Task: estimate the PBE0 result for rock-salt lithium chloride.
Answer: computed band gap 8.69 eV
Measurements on it find a band gap of 9.4 eV (rock salt, mostly low-temperature values).

Q: What does HSE06@PBE give for a (001)-oriented surface of tetragonal barium dioxide (#139) (film 10.4 angstroms in thickness)?
A: The computed band gap is 4.12 eV.

Q: What does PBE0@PBE give for a (11-20)-oriented surface of wurtzite tin monocarbide (#186) (3.5 Å layer with hydrogen surface passivation)?
A: The computed band gap is 5.37 eV.

Task: estimate the WC result for a (010)-oriented surface of PtNiSi<sub>2</sub> (#31) (film 10.8 angstroms in thickness).
Answer: computed band gap 0.00 eV